| compound | symmetry | system | theory | result |
|---|---|---|---|---|
| Au5Zn2Al2 | C2/m | (010) surface, 8.7 Å film | GGA-PBEsol | WF 4.78 eV |
| Ta2NbP | - | (010) film, about 14 Å thick (on the ordered crystal's own axes) | GGA-PBEsol | lattice constant a 3.402 Å; lattice constant b 7.907 Å; average nearest-neighbour interatomic distance 2.530 Å; height difference Δz between the highest and lowest atoms 12.87 Å |
| SnPtO₄ | I4₁md | (110) facet, film 6.9 angstroms in thickness | HSE | theoretical band gap 1.57 eV |
| ordered In₀.₈Ga₀.₂N | R3m | neutral missing nitrogen atom (site 3 of 5), vs. pure elements, 30 atoms/cell | SevenNet-0 (machine-learned potential) | defect formation enthalpy ΔHf 1.14 eV |